## ZnGa2SnN4 (#121)
PET-MAD-S 1.6+D3(BJ) (machine-learned potential) results
second-order elastic constant C44: 133.4 GPa
Voigt-Reuss-Hill Poisson ratio ν_VRH: 0.279
longitudinal acoustic velocity (polycrystalline average): 6.708 km s⁻¹
transverse acoustic velocity vT in polycrystalline form: 3.713 km s⁻¹
Debye temperature from elastic wave velocities: 534.3 K

## CdHg3Te4 (I-42m)
r²SCAN results
second-order elastic constant C44: 19.92 GPa
Voigt-Reuss-Hill Poisson ratio ν_VRH: 0.346
longitudinal acoustic velocity (polycrystalline average): 2.856 km s⁻¹
transverse acoustic velocity vT in polycrystalline form: 1.385 km s⁻¹
Debye temperature from elastic wave velocities: 141.0 K

## LaMgAg2In2 (#164)
PET-MAD-S 1.6 (machine-learned potential) results
second-order elastic constant C44: 10.88 GPa
Voigt-Reuss-Hill Poisson ratio ν_VRH: 0.369
longitudinal acoustic velocity (polycrystalline average): 3.525 km s⁻¹
transverse acoustic velocity vT in polycrystalline form: 1.607 km s⁻¹
Debye temperature from elastic wave velocities: 188.5 K

## ZrCu2Ga (#225)
GGA-PBEsol results
second-order elastic constant C44: 58.00 GPa
Voigt-Reuss-Hill Poisson ratio ν_VRH: 0.370
longitudinal acoustic velocity (polycrystalline average): 4.915 km s⁻¹
transverse acoustic velocity vT in polycrystalline form: 2.234 km s⁻¹
Debye temperature from elastic wave velocities: 307.4 K

## ZrTi2CuIn2 (#139)
PET-OMat-S (machine-learned potential) results
second-order elastic constant C44: 54.92 GPa
Voigt-Reuss-Hill Poisson ratio ν_VRH: 0.325
longitudinal acoustic velocity (polycrystalline average): 4.551 km s⁻¹
transverse acoustic velocity vT in polycrystalline form: 2.319 km s⁻¹
Debye temperature from elastic wave velocities: 291.8 K

## IrPtAl2 (#123)
MACE-MPA-0 (machine-learned potential) results
second-order elastic constant C44: 83.73 GPa
Voigt-Reuss-Hill Poisson ratio ν_VRH: 0.344
longitudinal acoustic velocity (polycrystalline average): 5.279 km s⁻¹
transverse acoustic velocity vT in polycrystalline form: 2.571 km s⁻¹
Debye temperature from elastic wave velocities: 355.3 K

## Ca2Zn2SiGe (P-6m2)
HSE results
second-order elastic constant C44: 39.00 GPa
Voigt-Reuss-Hill Poisson ratio ν_VRH: 0.177
longitudinal acoustic velocity (polycrystalline average): 5.380 km s⁻¹
transverse acoustic velocity vT in polycrystalline form: 3.369 km s⁻¹
Debye temperature from elastic wave velocities: 396.1 K

## Al2CS (#115)
PET-OMat-S (machine-learned potential) results
second-order elastic constant C44: 78.72 GPa
Voigt-Reuss-Hill Poisson ratio ν_VRH: 0.250
longitudinal acoustic velocity (polycrystalline average): 8.741 km s⁻¹
transverse acoustic velocity vT in polycrystalline form: 5.047 km s⁻¹
Debye temperature from elastic wave velocities: 669.5 K

## RbICl2 (rubidium dichloroiodide) (#194)
PBEsol+D3(BJ) results
second-order elastic constant C44: -1.69 GPa

## RbSnP (#156)
PET-OMat-S (machine-learned potential) results
second-order elastic constant C44: 11.60 GPa
Voigt-Reuss-Hill Poisson ratio ν_VRH: 0.260
longitudinal acoustic velocity (polycrystalline average): 3.389 km s⁻¹
transverse acoustic velocity vT in polycrystalline form: 1.931 km s⁻¹
Debye temperature from elastic wave velocities: 200.0 K

## Au2Ag2Al (#139)
PET-MAD-S 1.6 (machine-learned potential) results
second-order elastic constant C44: 45.23 GPa
Voigt-Reuss-Hill Poisson ratio ν_VRH: 0.391

## TiMo2GaC2 (#194)
PET-OMAD-S (machine-learned potential) results
second-order elastic constant C44: 142.3 GPa
Voigt-Reuss-Hill Poisson ratio ν_VRH: 0.266
longitudinal acoustic velocity (polycrystalline average): 6.869 km s⁻¹
transverse acoustic velocity vT in polycrystalline form: 3.878 km s⁻¹
Debye temperature from elastic wave velocities: 564.0 K

## Cd2Zn3S2Te3 (R3m)
GGA-PBEsol results
second-order elastic constant C44: 17.73 GPa
Voigt-Reuss-Hill Poisson ratio ν_VRH: 0.330
longitudinal acoustic velocity (polycrystalline average): 3.825 km s⁻¹
transverse acoustic velocity vT in polycrystalline form: 1.926 km s⁻¹
Debye temperature from elastic wave velocities: 215.4 K

## BaZnGeSi2 (#119)
PET-MAD-S 1.6 (machine-learned potential) results
second-order elastic constant C44: 31.61 GPa
Voigt-Reuss-Hill Poisson ratio ν_VRH: 0.309
longitudinal acoustic velocity (polycrystalline average): 4.344 km s⁻¹
transverse acoustic velocity vT in polycrystalline form: 2.285 km s⁻¹
Debye temperature from elastic wave velocities: 275.6 K

## CoNiSn4 (#166)
PET-OMat-S (machine-learned potential) results
second-order elastic constant C44: 38.85 GPa
Voigt-Reuss-Hill Poisson ratio ν_VRH: 0.331
longitudinal acoustic velocity (polycrystalline average): 3.942 km s⁻¹
transverse acoustic velocity vT in polycrystalline form: 1.981 km s⁻¹
Debye temperature from elastic wave velocities: 243.1 K

## BaSr2O3 (#164)
PET-OMat-S (machine-learned potential) results
second-order elastic constant C44: 48.57 GPa
Voigt-Reuss-Hill Poisson ratio ν_VRH: 0.244
longitudinal acoustic velocity (polycrystalline average): 5.148 km s⁻¹
transverse acoustic velocity vT in polycrystalline form: 2.997 km s⁻¹
Debye temperature from elastic wave velocities: 370.6 K